Calculated properties

We ran Boltzmann equation in r²SCAN+rVV10 on ZnBeSe2 (space group R3m) (temperature: 300) and found that its lattice thermal conductivity (κ<sub>xx</sub> + κ<sub>yy</sub> + κ<sub>zz</sub>)/3 at room temperature (r2SCAN, BTE) is 23.46 W/m·K, its lowest directional κ<sub>L</sub> at room temperature (r2SCAN+vdW) is 19.9 W/m·K, its max-to-min anisotropy ratio of the phonon thermal conductivity at room temperature from r²SCAN BTE calculations is 1.27, its ⟨Γ/ω⟩ (phonon BTE, r2SCAN, 300 K) is 0.60 % and its Wigner coherence term as a fraction of the total lattice thermal conductivity at room temperature (r2SCAN, Boltzmann transport) is 0.00 %.
We ran Boltzmann equation in r²SCAN+rVV10 on NaAlAs<sub>4</sub> (space group Pnma) (temperature: 300) and found that its lattice thermal conductivity (κ<sub>xx</sub> + κ<sub>yy</sub> + κ<sub>zz</sub>)/3 at room temperature (r2SCAN, BTE) is 1.84 W/m·K, its smallest principal value of the lattice thermal conductivity tensor at room temperature from the Boltzmann transport equation with r²SCAN is 0.78 W/m·K, its max-to-min anisotropy ratio of the phonon thermal conductivity at room temperature from r²SCAN BTE calculations is 4.97, its ⟨Γ/ω⟩ (phonon BTE, r2SCAN, 300 K) is 2.17 % and its Wigner coherence term as a fraction of the total lattice thermal conductivity at room temperature (r2SCAN, Boltzmann transport) is 8.30 %.
When Be<sub>2</sub>Si<sub>3</sub>O<sub>8</sub> (space group C2) (temperature: 300) is calculated with Boltzmann equation in r²SCAN, the lattice thermal conductivity (κ<sub>xx</sub> + κ<sub>yy</sub> + κ<sub>zz</sub>)/3 at room temperature (r2SCAN, BTE) is 14.59 W/m·K, the smallest principal value of the lattice thermal conductivity tensor at room temperature calculated with the r²SCAN functional is 9.61 W/m·K, the lattice thermal conductivity anisotropy κ<sub>max</sub>/κ<sub>min</sub> at room temperature (r2SCAN) is 1.8, the mean relative phonon linewidth at room temperature (r2SCAN) is 0.9 % and the Wigner coherence term as a fraction of the total lattice thermal conductivity at room temperature (r2SCAN, Boltzmann transport) is 3.00 %.
When CdSb<sub>2</sub>I<sub>2</sub> (space group R-3m) (temperature: 300) is calculated with Boltzmann equation in r²SCAN+D4, the lattice thermal conductivity (κ<sub>xx</sub> + κ<sub>yy</sub> + κ<sub>zz</sub>)/3 at room temperature (r2SCAN, BTE) is 1.84 W/m·K, the smallest principal value of the lattice thermal conductivity tensor at room temperature from the Boltzmann transport equation with r²SCAN is 0.14 W/m·K, the max-to-min anisotropy ratio of the phonon thermal conductivity at room temperature from r²SCAN BTE calculations is 19.38, the ⟨Γ/ω⟩ (phonon BTE, r2SCAN, 300 K) is 4.20 % and the Wigner coherence term as a fraction of the total lattice thermal conductivity at room temperature (r2SCAN, Boltzmann transport) is 3.00 %.